Calculated properties

CoPtCu<sub>4</sub> (P-3m1) | PET-OMat-S (machine-learned potential) (remark: without LO-TO splitting) | highest optical phonon frequency at Γ 261 cm-1
CuBi<sub>3</sub>O<sub>6</sub> (P2/m) | MACE-MPA-0+D3(BJ) (machine-learned potential) (remark: without LO-TO splitting) | highest optical phonon frequency at Γ 540 cm-1
K5AuI4 (I4/mmm) | SevenNet-l3i5+D3(BJ) (machine-learned potential) (remark: without LO-TO splitting) | highest optical phonon frequency at Γ 114 cm-1
Rh<sub>2</sub>Co<sub>3</sub> (I4/mmm) | PBEsol (remark: without LO-TO splitting) | highest optical phonon frequency at Γ 266 cm-1
NbNi<sub>2</sub>Al<sub>3</sub> (P4/mmm) | PBEsol (remark: without LO-TO splitting) | highest optical phonon frequency at Γ 367 cm-1
TaW<sub>3</sub> (Immm) | MACE-MPA-0 (machine-learned potential) (remark: without LO-TO splitting) | highest optical phonon frequency at Γ 203 cm-1
SrLaPt<sub>2</sub>P<sub>2</sub> (P-3m1) | MACE-MPA-0 (machine-learned potential) (remark: without LO-TO splitting) | highest optical phonon frequency at Γ 248 cm-1
Nb<sub>2</sub>CSb (R-3m) | PET-MAD-S 1.6 (machine-learned potential) (remark: without LO-TO splitting) | highest optical phonon frequency at Γ 576 cm-1
Ti<sub>4</sub>NbCN<sub>4</sub> (I4/mmm) | PET-OMAD-S (machine-learned potential) (remark: without LO-TO splitting) | highest optical phonon frequency at Γ 681 cm-1
Ga<sub>3</sub>NAsSb (Cm) | PET-OMAD-S (machine-learned potential) (remark: without LO-TO splitting) | highest optical phonon frequency at Γ 563 cm-1
Ir<sub>2</sub>Co<sub>5</sub> (R-3m) | PBEsol (remark: without LO-TO splitting) | highest optical phonon frequency at Γ 291 cm-1
LaIrPdGa2 (P4/nmm) | PET-OMAD-S (machine-learned potential) (remark: doubtful: it relaxed to a cell whose proportions differ from the given one's by over 8%; without LO-TO splitting) | highest optical phonon frequency at Γ 215 cm-1
Pt7Ga2Sn (I4/mmm) | PBEsol (remark: without LO-TO splitting) | highest optical phonon frequency at Γ 247 cm-1
CoNi<sub>2</sub>Ga<sub>6</sub> (P-3m1) | PBEsol (remark: without LO-TO splitting) | highest optical phonon frequency at Γ 240 cm-1
CaPtZn<sub>2</sub> (R3m) | PBEsol (remark: without LO-TO splitting) | highest optical phonon frequency at Γ 237 cm-1
PbSnSSe (R-3m) | MACE-MPA-0 (machine-learned potential) (remark: without LO-TO splitting) | highest optical phonon frequency at Γ 222 cm-1
La<sub>3</sub>Co<sub>2</sub>Ni<sub>4</sub> (C2/m) | PET-OMat-S (machine-learned potential) (remark: without LO-TO splitting) | highest optical phonon frequency at Γ 262 cm-1
Sr<sub>3</sub>Au<sub>2</sub>Ge<sub>2</sub> (C2/m) | PET-OMAD-S (machine-learned potential) (remark: without LO-TO splitting) | highest optical phonon frequency at Γ 188 cm-1
Ti<sub>5</sub>ZnSb<sub>2</sub> (I4/mcm) | PBEsol (remark: without LO-TO splitting) | highest optical phonon frequency at Γ 333 cm-1
Ba2PtAs2 (C2/m) | PET-OMat-S (machine-learned potential) (remark: without LO-TO splitting) | highest optical phonon frequency at Γ 191 cm-1
ordered Hf<sub>0.75</sub>Ti<sub>0.25</sub>As (P3m1) | r2SCAN (remark: without LO-TO splitting) | highest optical phonon frequency at Γ 276 cm-1
Ba<sub>4</sub>SrAu (P2<sub>1</sub>/m) | PBEsol (remark: without LO-TO splitting) | highest optical phonon frequency at Γ 99 cm-1
Cs2K2HgSb2 (R-3m) | PBEsol (remark: without LO-TO splitting) | highest optical phonon frequency at Γ 190 cm-1
Cr<sub>2</sub>ZnC (R-3m) | PBEsol (remark: without LO-TO splitting) | highest optical phonon frequency at Γ 728 cm-1